Computed values

Q: What does r2SCAN+rVV10 give for monoclinic (P21/c) Hf0.5Zr0.5O2 with Ge on 6.25% of the cation sites (clamped to the polar phase's (001) plane at 0% biaxial strain, in its own lowest orientation, one quasi-random Hf15Zr15Ge2O64 cell)?
A: The mean Born effective charge of Ge is 4.44 e, the mean Born effective charge of Hf is 5.15 e, the mean Born effective charge of Zr is 5.25 e and the mean Born effective charge of O is -2.58 e.

Task: estimate the r2SCAN+rVV10 result for monoclinic (P21/c) ZrO2 with Ge on 6.25% of the cation sites (clamped to the polar phase's (001) plane at +2% biaxial strain, in its own lowest orientation, one quasi-random Zr30Ge2O64 cell).
Answer: mean Born effective charge of Ge 4.44 e, mean Born effective charge of Zr 5.28 e and mean Born effective charge of O -2.61 e

Task: estimate the r2SCAN+rVV10 result for monoclinic Hf0.5Zr0.5O2, space group P21/c, with Ge substituted on 6.25% of the cation sublattice (zero pressure, one Hf15Zr15Ge2O64 SQS).
Answer: mean Born effective charge of Ge 4.44 e, mean Born effective charge of Hf 5.15 e, mean Born effective charge of Zr 5.25 e and mean Born effective charge of O -2.58 e

Q: What does r2SCAN+rVV10 give for polar orthorhombic (Pca21) Hf0.5Zr0.5O2 with Ge on 3.12% of the cation sites and uncompensated vacancies on 3.12% of the O sites (stress-free, one quasi-random Zr16Hf15GeO62 cell)?
A: The mean Born effective charge of Ge is 1.13 e, the mean Born effective charge of Hf is 5.26 e, the mean Born effective charge of Zr is 5.36 e and the mean Born effective charge of O is -2.67 e.

Q: What does r2SCAN+rVV10 give for Ge-doped polar orthorhombic Hf0.5Zr0.5O2 (Pca2₁) with Ge on 3.12% of cation sites (zero pressure, one Zr16Hf15GeO64 SQS)?
A: The mean Born effective charge of Ge is 4.42 e, the mean Born effective charge of Hf is 5.25 e, the mean Born effective charge of Zr is 5.32 e and the mean Born effective charge of O is -2.63 e.

Q: What does r2SCAN+rVV10 give for P42/nmc tetragonal ZrO2 containing 25% germanium on the metal sites (zero pressure, one Zr24Ge8O64 SQS) (remark: the tetragonal cell is distorted, and is tetragonal only on average)?
A: The mean Born effective charge of Ge is 4.07 e, the mean Born effective charge of Zr is 5.32 e and the mean Born effective charge of O is -2.51 e.

Q: What does r2SCAN+rVV10 give for Ge-doped polar orthorhombic ZrO2 (Pca2₁) with Ge on 6.25% of cation sites (zero pressure, one Zr30Ge2O64 SQS)?
A: The mean Born effective charge of Ge is 4.45 e, the mean Born effective charge of Zr is 5.36 e and the mean Born effective charge of O is -2.65 e.

Task: estimate the r2SCAN+rVV10 result for tetragonal (P42/nmc) ZrO2 with Ge on 12.5% of the cation sites, the dopants occupying adjacent cation planes in turn, normal to the b axis of the polar phase (σ = 0, Zr28Ge4O64 supercell).
Answer: mean Born effective charge of Ge 3.95 e, mean Born effective charge of Zr 5.41 e and mean Born effective charge of O -2.62 e